{"formula": "adsorbed W(CH3)4 on Si-terminated tetragonal WSi2(112)", "xc": "rev-vdW-DF2", "remark": "some starts fell apart, so it may be short-lived", "minimum W-W bond length between adsorbate and surface [Å]": 2.53, "nearest surface Si distance from adsorbate W [Å]": 2.62, "nearest surface Si distance from adsorbate C [Å]": 1.96, "r_max(W–C), adsorbate-internal bonds [Å]": 2.57, "r_max(W–H), adsorbate-internal bonds [Å]": 2.14}
{"formula": "W((CH3)3CN)2(CH3NCH2)(N(CH3)2) adsorbed on W(110)", "xc": "rev-vdW-DF2", "minimum W-W bond length between adsorbate and surface [Å]": 2.63, "nearest surface W distance from adsorbate C [Å]": 2.36, "nearest surface W distance from adsorbate N [Å]": 1.99, "r_max(W–N), adsorbate-internal bonds [Å]": 2.42, "r_max(C–N), adsorbate-internal bonds [Å]": 1.49, "longest intra-adsorbate C-C bond length [Å]": 1.54}